First-principles data

HSE06 ΔSCF on r²SCAN geometries gives Pt_i in 4H-carborundum (4H polytype, charge +2, atom: Pt with 3 C at 1.84 to 2.15 Å and 4 Si at 2.19 to 2.55 Å, part of the defect) (remark: such values missed their lab check, which had only other elements) a core-level Pt 4f binding-energy shift (relative to interstitial Pt at charge 0) of 2.02 eV.
HSE06 gives the Mg_Hf-Si_Hf complex in polar orthorhombic hafnium dioxide (#29) (charge -3, spin 1/2, about C1 symmetry, nucleus: O with 1 Si at 1.68 Å and 2 Hf at 2.17 to 2.21 Å, 1.68 Å from the atom with the most spin) (remark: the electron may be partly the host's own; the sign means little, as η is near 1) a quadrupole coupling eQVzz/h of ¹⁷O of 3.12 MHz and a field-gradient asymmetry η of 0.93.
r2SCAN gives a Ga atom (bonded to 5 O; 2.74 Å from the defect) at interstitial H (charge -1; as a hydroxyl; nearest metals Ga at 2.4 Å, Ga at 2.5 Å, Ga at 2.7 Å, Ga at 2.8 Å and In at 3.2 Å) in a-In-Ga-O (cation ratio In:Ga = 1:2) (remark: not checked against measurements; a learned potential made the glass; it may ionize in a larger cell; metals trap two of the electrons, and in HSE06 such forms are almost never as stable as charge +1; without the cell's charged background, about 0.2 eV higher per unit of positive charge; with the core hole its sign may differ) an initial-state Ga 1s binding-energy shift (relative to its element's mean in the defect-free film) of -0.02 eV and an initial-state Ga 1s binding-energy shift (relative to the same atom without the defect) of 0.11 eV.
PBEsol on rescaled r²SCAN geometries gives a freestanding 1.28-nm-diameter nanowire oriented along the [110] direction of HfN (hafnium mononitride) (#225) (wire stoichiometry Hf18N18, 36 atoms in the 1D unit cell) (remark: another spin state competes) a density of states at the Fermi level of 0.404 states/(eV atom).
r2SCAN gives a Ga atom (bonded to 4 O; 2.62 Å from the defect) at interstitial H (charge +1; as a hydroxyl; nearest metals Ga at 2.3 Å, Zn at 2.4 Å, Ga at 2.4 Å, Ga at 2.6 Å and Zn at 2.7 Å) in a-Ga-Zn-O (cation ratio Ga:Zn = 1:2) (remark: not checked against measurements; a learned potential made the glass; without the cell's charged background, about 0.2 eV higher per unit of positive charge; with the core hole its sign may differ) an initial-state Ga 1s binding-energy shift (relative to its element's mean in the defect-free film) of -0.28 eV and an initial-state Ga 1s binding-energy shift (relative to the same atom without the defect) of 0.05 eV.
HSE06 predicts that Y_Ge in rutile germanium oxide (charge +1, spin 1, about C2v symmetry, nucleus: O with 2 Ge at 1.94 to 1.98 Å and 1 Y at 2.32 Å, with the most spin, mean of 2 alike) has an isotropic ¹⁷O hyperfine coupling a of -26.7 MHz, an axial ¹⁷O hyperfine coupling b (A∥ = a + 2b) of -62.5 MHz, a quadrupole coupling eQVzz/h of ¹⁷O of -12.3 MHz, a field-gradient asymmetry η of 0.69, a net spin on the atom (in its Voronoi cell) of 0.823 electrons and a net s spin on the atom (in its PAW sphere) of 0.013 electrons.
PBEsol ΔSCF on r²SCAN+rVV10 geometries gives a C atom (in C4H12N2Ti; bonded to 3 H and N; one of 4 alike) of the adsorbed product of the step Ti(NMe2)3* → Ti(NMe2)2* + NMe2* (earlier: Ti(NMe2)4 dissociates at its bond to NMe2) on bare Ir(111) surface (at a coverage of 0.98/nm²) (remark: its lab check passed, but had no case like this; the product may have lower forms) a core-level C 1s binding energy (from the Fermi level, calibrated to one measured line) of 285.24 eV.
r²SCAN+rVV10 on rev-vdW-DF2 geometries gives an ordered monolayer of the phosphonic acid C18H39O3P (R-PO(OH)2 → RPO3H* + H*, R = octadecyl, H* on a surface anion) on bare rutile TiO2(110) (remark: this kind of calculation missed its lab check; sensitive to the slab's thickness; at one density or more, not every molecule is bonded to the surface; at one density or more, protons moved, so the layer isn't quite the equation's product) a packing density with the lowest energy per molecule (out of 2.61, 3.49 and 5.23) of 2.61 molecules/nm².